Simulation summary

* Y6Au2TeSe3 (space group C2/m): r²SCAN+rVV10 absorption of a small sphere in water (400 to 700 nm) 25 μm²/μm³, absorption of a small sphere in water (700 to 1350 nm) 9.7 μm²/μm³
* Ca3Co2O6 (space group C2/c): r²SCAN+U elastic constant (C44) 69.9 GPa, elastic constant (C55) 104 GPa, elastic constant (C66) 60.5 GPa, elastic constant (C15) 31.9 GPa, elastic constant (C25) -16.1 GPa, elastic constant (C35) -2.2 GPa
* RbLiCoCl4 (rubidium lithium cobalt chloride) (space group P2_1/m): r²SCAN+U+rVV10 shifted to the HSE06 gap refractive index at 589 nm (along b) 1.68, refractive index at 589 nm (at 13° from a) 1.70, refractive index at 589 nm (at 26° from c) 1.70
* Sc-Zr-Rh compound Sc4ZrRh5 (space group P4/mmm): r2SCAN permittivity at 633 nm (ε1) -4.7, permittivity at 633 nm (ε2) 12